PBEsol run on CaLa2O4 in Fd-3m finished: C44 = 40.14 GPa, ν (Hill average) = 0.335, longitudinal acoustic velocity (polycrystalline average) = 5.396 km/s, isotropic aggregate V_S = 2.687 km/s, θ_D^el = 341.1 K